Computed values

Within r²SCAN+U, Tl4Ni7(PO4)6 (Cm) (remark: the magnetic order is undecided) is found to have a magnetic moment of 0.24 Bohr magnetons per atom.
KFe2F6 (P4/nmm) was studied in r²SCAN+U, where its magnetic moment equals 0.11 Bohr magnetons per atom.
AlF6K2Li (P-3m1, #164) was studied in r²SCAN, where its magnetic moment equals 0.00 Bohr magnetons per atom.
Within r²SCAN+rVV10, CeSeSI2 (C2/m) is found to have a magnetic moment of 0.00 Bohr magnetons per atom.